First-principles data

## α-cristobalite SiO2(101) with 4.9 single silanols per nm², N atom (in C4H11N2, which has no bond to the surface; bonded to H and 2 C; donating an H bond to O; N-C 1.32 to 1.46 Å) of reacted N,N'-dimethylacetamidine (turned into C4H11N2 (with H from the slab, with no bond to the surface)), coverage 0.61 per nm²
r2SCAN on r2SCAN+rVV10 geometries results
remark: other products may be lower
Bader charge of N (ground state): -1.36 e
Bader charge of N (with the core hole, counting its charge): -1.28 e
adsorbate's gain of Bader electrons with the core hole (which overstates the charge transfer): 0.11

## β-trisilicon tetranitride (P6₃/m), tin-on-silicon substitution, charge -2, atom: N with 2 Si at 1.62 Å, 1.8 Å from the defect
DFT (r2SCAN) results
Bader charge of N (ground state): -2.20 e
change in the Bader charge of N (from the perfect crystal): 0.11 e

## aluminium nitride, magnesium-vacancy pair (Mg_Al–V_N), charge state +2
DFT (r2SCAN) results
Bader charge of N (mean over 3 atoms 2.4 Å from the defect's centre): -2.36 e
Bader charge of Al (mean over 2 atoms 2.9 Å from the defect's centre): 2.31 e
Bader charge of N (one atom 2.9 Å from the defect's centre): -2.40 e
Bader charge of Al (one atom 3.1 Å from the defect's centre): 2.37 e
Bader charge of Al (mean over 2 atoms 3.2 Å from the defect's centre): 2.40 e
Bader charge of N (mean over 2 atoms 3.3 Å from the defect's centre): -2.40 e

## gallium mononitride, vacancy-vacancy pair (V_Ga–V_N), charge -2, atom: N with 3 Ga at 1.85 to 1.86 Å, 2.1 Å from the defect
DFT (r2SCAN) results
remark: the vacancy's electrons may be shared out unevenly
Bader charge of N (ground state): -1.58 e
change in the Bader charge of N (from the perfect crystal): 0.03 e